Simulation summary

harmonic transition-state theory on optB88-vdW//rev-vdW-DF2 gives the reaction Ir(acac)(CO)2* + O* → Ir(CH3C(O)CHC(CH2)O)(CO)2* + OH* on Ir(100) (acac: acetylacetonate) (remark: the same calculation in rev-vdW-DF2 missed its lab check on barriers; no saddle was found on the path) a log10 of the forward rate constant in s⁻¹ at 200 °C, per site at unit coverages of 4.7, a log10 of the forward rate constant in s⁻¹ at 300 °C, per site at unit coverages of 6.1, a log10 of the forward rate constant in s⁻¹ at 400 °C, per site at unit coverages of 7.0 and a log10 of the backward rate constant in site⁻¹ s⁻¹ at 300 °C and unit coverages of -0.5. harmonic transition-state theory on r2SCAN+rVV10//rev-vdW-DF2 predicts that the reaction NH* + O* → OH* + N* on Si-terminated CoSi2(111) precovered with 5.4 SiCl per nm² (supercell area of 1.12 nm²) (remark: the same calculation in rev-vdW-DF2 missed its lab check on clean surfaces' barriers; a lower minimum lies just before the saddle; only an estimate, as no saddle converged) has a log10 of the forward rate constant in s⁻¹ at 200 °C, per site at unit coverages of 4.9, a log10 of the forward rate constant in s⁻¹ at 300 °C, per site at unit coverages of 6.6 and a log10 of the forward rate constant in s⁻¹ at 400 °C, per site at unit coverages of 7.7. harmonic transition-state theory on optB88-vdW//rev-vdW-DF2 gives dissociation of adsorbed NbBr5 into NbBr4* and Br* on Si-terminated NbSi2(10-12) bearing 6.5 CH3 per nm² (supercell area of 1.53 nm²) (remark: the same calculation in rev-vdW-DF2 missed its lab check on clean surfaces' barriers; the surface itself rearranges; includes a transfer of charge that depends on the cell, and is probably overstated; it may split as it lands; the barrier may be far too high, as the path may not begin at the reactant's lowest pose; the layer rearranges into a higher form than its reference, and a lower one may exist; may include a further rebuilding of the surface; only an estimate, as no saddle converged; may be too fast, as any rise to the separated fragments isn't counted) a log10 of the forward rate constant in s⁻¹ at 200 °C of -2.4, a log10 of the forward rate constant in s⁻¹ at 300 °C of -0.2 and a log10 of the forward rate constant in s⁻¹ at 400 °C of 1.3. harmonic transition-state theory on RPBE//rev-vdW-DF2 predicts that the surface reaction Rh(CH2CHCH2)3(ads) → Rh(CH2CHCH2)2(ads) + CH2CHCH2(ads) on Rh(211) at an initial CH2CHCH2 coverage of 2.2 nm⁻² (supercell area of 1.78 nm²) (remark: no saddle, as the path falls straight to the products; may be too fast, as any rise to the separated fragments isn't counted; the reactant is unbound in this method, so this means little) has a log10 of the forward rate constant in s⁻¹ at 200 °C of 10.8, a log10 of the forward rate constant in s⁻¹ at 300 °C of 11.2 and a log10 of the forward rate constant in s⁻¹ at 400 °C of 11.4. harmonic transition-state theory on RPBE//rev-vdW-DF2 gives CHCCHCC* dissociation to CHCC* + CHC* on NiAl(100)-Al (remark: the barrier may be too low, as DFT didn't follow the whole path) a log10 of the forward rate constant in s⁻¹ at 200 °C of -3.5, a log10 of the forward rate constant in s⁻¹ at 300 °C of -0.6, a log10 of the forward rate constant in s⁻¹ at 400 °C of 1.4 and a log10 of the backward rate constant in site⁻¹ s⁻¹ at 300 °C and unit coverages of 0.4. harmonic transition-state theory on RPBE//rev-vdW-DF2 predicts that the surface step SiH2I2* → SiHI2* + H* on the Ni termination of δ-Ni2Si(100) (cell axes b < a < c) covered beforehand with 2.9 PF3 per nm² (supercell area of 1.05 nm²) (remark: the layer rearranges into a higher form than its reference, and a lower one may exist; a pose with a barely broken bond is lower; an adsorbate has partly split; an adsorbed state may be short-lived; it may split as it lands) has a log10 of the forward rate constant in s⁻¹ at 200 °C of 13.0, a log10 of the forward rate constant in s⁻¹ at 300 °C of 13.1 and a log10 of the forward rate constant in s⁻¹ at 400 °C of 13.1. harmonic transition-state theory on optB88-vdW//rev-vdW-DF2 predicts that the reaction CH4* → CH3* + H* on Si-terminated IrSi(011) (axes b < a < c) precovered with 8.9 CH3 per nm² (1.57 nm² cell) (remark: the same calculation in rev-vdW-DF2 missed its lab check on clean surfaces' barriers; the layer rearranges into a lower form than its reference; the layer has a lower arrangement that the search missed; counts from the reactant's rearranged layer; the top may be too high, as its layer is in a higher form than the reactant's) has a log10 of the forward rate constant in s⁻¹ at 200 °C of -11.3, a log10 of the forward rate constant in s⁻¹ at 300 °C of -7.7 and a log10 of the forward rate constant in s⁻¹ at 400 °C of -5.2. harmonic transition-state theory on optB88-vdW//rev-vdW-DF2 gives the reaction Cu(acac)* → Cu* + acac* on Al/Cu-terminated θ-CuAl2(101) (acac: acetylacetonate) (remark: the same calculation in rev-vdW-DF2 missed its lab check on barriers; the surface itself rearranges; no saddle, as the path falls straight to the products) a log10 of the forward rate constant in s⁻¹ at 200 °C of 13.0, a log10 of the forward rate constant in s⁻¹ at 300 °C of 13.1, a log10 of the forward rate constant in s⁻¹ at 400 °C of 13.1 and a log10 of the backward rate constant in site⁻¹ s⁻¹ at 300 °C and unit coverages of 11.1. harmonic transition-state theory on optB88-vdW//rev-vdW-DF2 predicts that the reaction PH* → H* + P* on Al/Cu-terminated η2-CuAl(001) (axes b < c < a) (remark: the same calculation in rev-vdW-DF2 missed its lab check on barriers) has a log10 of the forward rate constant in s⁻¹ at 200 °C of 8.2, a log10 of the forward rate constant in s⁻¹ at 300 °C of 9.0, a log10 of the forward rate constant in s⁻¹ at 400 °C of 9.6 and a log10 of the backward rate constant in site⁻¹ s⁻¹ at 300 °C and unit coverages of 4.2. harmonic transition-state theory on r2SCAN+rVV10//rev-vdW-DF2 gives HCOOH* → COOH* + H* on Mo(321) precovered with 3.6 N(CH3)2/nm² (supercell area of 1.11 nm²) (remark: the same calculation in rev-vdW-DF2 missed its lab check on clean surfaces' barriers) a log10 of the forward rate constant in s⁻¹ at 200 °C of 12.8, a log10 of the forward rate constant in s⁻¹ at 300 °C of 12.9, a log10 of the forward rate constant in s⁻¹ at 400 °C of 13.0 and a log10 of the backward rate constant in site⁻¹ s⁻¹ at 300 °C and unit coverages of 3.1. harmonic transition-state theory on r2SCAN+rVV10//rev-vdW-DF2 gives HCHO(ads) → HCO(ads) + H(ads) on Ru(0001) with 1.3 nm⁻² of preadsorbed hexafluoroacetylacetonate (1.59 nm² cell, hfac: hexafluoroacetylacetonate) (remark: the same calculation in rev-vdW-DF2 missed its lab check on clean surfaces' barriers) a log10 of the forward rate constant in s⁻¹ at 200 °C of 13.0, a log10 of the forward rate constant in s⁻¹ at 300 °C of 13.1, a log10 of the forward rate constant in s⁻¹ at 400 °C of 13.1 and a log10 of the backward rate constant in site⁻¹ s⁻¹ at 300 °C and unit coverages of 7.6. harmonic transition-state theory on RPBE//rev-vdW-DF2 gives the reaction CNH* → CN* + H* on Al-terminated D023-ZrAl3(110) a log10 of the forward rate constant in s⁻¹ at 200 °C of 6.2, a log10 of the forward rate constant in s⁻¹ at 300 °C of 7.5, a log10 of the forward rate constant in s⁻¹ at 400 °C of 8.4 and a log10 of the backward rate constant in site⁻¹ s⁻¹ at 300 °C and unit coverages of -0.3. harmonic transition-state theory on rev-vdW-DF2 gives the reaction ZrI4* + SiI3* → ZrI3* + SiI4* on Si-terminated ZrSi2(021) (axes c < a < b) (remark: this method missed its lab check on barriers; a lower path, on which other bonds change too, may exist; the barrier may be far too high, as the top wasn't joined to the reactant; no saddle, as the path falls straight to the products; further bonds break past the saddle) a log10 of the forward rate constant in s⁻¹ at 200 °C, per site at unit coverages of 7.7, a log10 of the forward rate constant in s⁻¹ at 300 °C, per site at unit coverages of 8.5, a log10 of the forward rate constant in s⁻¹ at 400 °C, per site at unit coverages of 9.1 and a log10 of the backward rate constant in site⁻¹ s⁻¹ at 300 °C and unit coverages of 10.6. harmonic transition-state theory on optB88-vdW//rev-vdW-DF2 predicts that dissociation of adsorbed TiCl4 into TiCl3* and Cl* on Al-terminated Al3Ti(110) bearing 7.1 CH3 per nm² (supercell area of 1.4 nm²) (remark: the same calculation in rev-vdW-DF2 missed its lab check on clean surfaces' barriers; the layer has a lower arrangement that the search missed; the surface itself rearranges; the layer rearranges into a higher form than its reference, and a lower one may exist; the search may have missed a lower arrangement of the layer; the layer is metastable; getting through the layer probably has a higher barrier; only an estimate, as no saddle converged; may be too fast, as any rise to the separated fragments isn't counted) has a log10 of the forward rate constant in s⁻¹ at 200 °C of 6.7, a log10 of the forward rate constant in s⁻¹ at 300 °C of 7.4, a log10 of the forward rate constant in s⁻¹ at 400 °C of 7.9 and a log10(s_r) at 300 °C, with s_r the reactive sticking coefficient without blocking by the layer of -4.6. harmonic transition-state theory on optB88-vdW//rev-vdW-DF2 predicts that the reaction CoCp(CO)* → Co(Cp)* + CO* on Co(0001) (remark: the same calculation in rev-vdW-DF2 missed its lab check on barriers) has a log10 of the forward rate constant in s⁻¹ at 200 °C of 9.8, a log10 of the forward rate constant in s⁻¹ at 300 °C of 10.4, a log10 of the forward rate constant in s⁻¹ at 400 °C of 10.8 and a log10 of the backward rate constant in site⁻¹ s⁻¹ at 300 °C and unit coverages of 10.5. harmonic transition-state theory on rev-vdW-DF2 predicts that the reaction Mo(CO)6* → Mo(CO)5* + CO* on Si-terminated tetragonal MoSi2(112) precovered with 3.6 N(CH3)2 per nm² (1.65 nm² cell) (remark: this method missed its lab check on clean surfaces' barriers; may be too fast, as any rise to the separated fragments isn't counted) has a log10 of the forward rate constant in s⁻¹ at 200 °C of -7.0, a log10 of the forward rate constant in s⁻¹ at 300 °C of -4.2, a log10 of the forward rate constant in s⁻¹ at 400 °C of -2.2 and a log10(s_r) at 300 °C, with s_r the reactive sticking coefficient without blocking by the layer of -17.7. harmonic transition-state theory on r2SCAN+rVV10//rev-vdW-DF2 predicts that the reaction Sc(Me-amd)Cp2* → Sc(Me-amd)(Cp)* + (Cp)* on Al/Sc-terminated Al3Sc(111) precovered with 6.9 H per nm² (2.03 nm² cell, Me-amd: N,N'-dimethylacetamidinate) (remark: the same calculation in rev-vdW-DF2 missed its lab check on clean surfaces' barriers; the search may have missed a lower arrangement of the layer; the barrier may be far too high, as the top wasn't joined to the reactant; no saddle, as the path falls straight to the products; may be too fast, as any rise to the separated fragments isn't counted) has a log10 of the forward rate constant in s⁻¹ at 200 °C of 2.7, a log10 of the forward rate constant in s⁻¹ at 300 °C of 4.2 and a log10 of the forward rate constant in s⁻¹ at 400 °C of 5.2. harmonic transition-state theory on RPBE//rev-vdW-DF2 gives SiH3Cl(ads) → SiH3(ads) + Cl(ads) on C54 TiSi2(111) (Si termination, CH3 precoverage 10.3 nm⁻²) (supercell area of 1.36 nm²) (remark: the surface itself rearranges; the layer rearranges into a lower form than its reference; the layer has a lower arrangement that the search missed; counts from the reactant's rearranged layer; the top may be too high, as its layer is in a higher form than the reactant's; may include a further rebuilding of the surface; the barrier may be too low, as DFT didn't follow the whole path; the reactant is unbound in this method, so this means little) a log10 of the forward rate constant in s⁻¹ at 200 °C of -26.0, a log10 of the forward rate constant in s⁻¹ at 300 °C of -19.7 and a log10 of the forward rate constant in s⁻¹ at 400 °C of -15.3. harmonic transition-state theory on optB88-vdW//rev-vdW-DF2 predicts that the reaction ScCl3* + H* → ScCl2* + HCl* on Sc/Si-terminated ScSi(010) (axes c < a < b) (remark: the same calculation in rev-vdW-DF2 missed its lab check on barriers; freeing the products takes more than this barrier; the path's real top is probably higher; only an estimate, as no saddle converged; a reactant or product has no intact minimum) has a log10 of the forward rate constant in s⁻¹ at 200 °C, per site at unit coverages of -20.0, a log10 of the forward rate constant in s⁻¹ at 300 °C, per site at unit coverages of -13.9 and a log10 of the forward rate constant in s⁻¹ at 400 °C, per site at unit coverages of -9.6. harmonic transition-state theory on rev-vdW-DF2 gives the dissociation of adsorbed SiH2I into adsorbed SiHI and H on the Si/Ti-terminated Ti5Si3(0001) surface (remark: this method missed its lab check on barriers; the program warned about an electronic state) a log10 of the forward rate constant in s⁻¹ at 200 °C of 9.4, a log10 of the forward rate constant in s⁻¹ at 300 °C of 10.1, a log10 of the forward rate constant in s⁻¹ at 400 °C of 10.5 and a log10 of the backward rate constant in site⁻¹ s⁻¹ at 300 °C and unit coverages of 2.6. harmonic transition-state theory on rev-vdW-DF2 predicts that the decomposition of SiHI2* to SiI2* + H* over silicon-terminated Mo3Si(110) with preadsorbed fluorine (14.8 atoms/nm²) (supercell area of 1.35 nm²) (remark: this method missed its lab check on clean surfaces' barriers; the surface itself rearranges; the layer rearranges into a higher form than its reference, and a lower one may exist; the layer has a lower arrangement that the search missed; may include a further rebuilding of the surface) has a log10 of the forward rate constant in s⁻¹ at 200 °C of 8.8, a log10 of the forward rate constant in s⁻¹ at 300 °C of 9.5 and a log10 of the forward rate constant in s⁻¹ at 400 °C of 10.0. harmonic transition-state theory on RPBE//rev-vdW-DF2 gives Cl loss from adsorbed SiH2Cl2 to give SiH2Cl* and Cl* on the Co/Si termination of CoSi(100) after preadsorption of 3.4 CO/nm² (supercell area of 1.17 nm²) (remark: the barrier may be too high, as the path starts above the reactants' lowest state) a log10 of the forward rate constant in s⁻¹ at 200 °C of 4.9, a log10 of the forward rate constant in s⁻¹ at 300 °C of 6.3, a log10 of the forward rate constant in s⁻¹ at 400 °C of 7.3, a log10 of the backward rate constant in site⁻¹ s⁻¹ at 300 °C and unit coverages of 5.3 and a log10(s_r) at 300 °C, with s_r the reactive sticking coefficient without blocking by the layer of -5.0. harmonic transition-state theory on r2SCAN+rVV10//rev-vdW-DF2 gives the dissociation of SiClCH3* into SiCH3* and Cl* on the Si-terminated HfSi(210) surface (lattice parameters b < c < a) (remark: the same calculation in rev-vdW-DF2 missed its lab check on barriers; the saddle has no imaginary mode on a rigid slab) a log10 of the forward rate constant in s⁻¹ at 200 °C of 12.0, a log10 of the forward rate constant in s⁻¹ at 300 °C of 12.1, a log10 of the forward rate constant in s⁻¹ at 400 °C of 12.2 and a log10 of the backward rate constant in site⁻¹ s⁻¹ at 300 °C and unit coverages of 12.0. harmonic transition-state theory on optB88-vdW//rev-vdW-DF2 predicts that HfHNCl(ads) → HfHCl(ads) + N(ads) on HfN(100) (Hf/N termination) (remark: the same calculation in rev-vdW-DF2 missed its lab check on barriers) has a log10 of the forward rate constant in s⁻¹ at 200 °C of -19.2, a log10 of the forward rate constant in s⁻¹ at 300 °C of -13.6, a log10 of the forward rate constant in s⁻¹ at 400 °C of -9.7 and a log10 of the backward rate constant in site⁻¹ s⁻¹ at 300 °C and unit coverages of 7.8.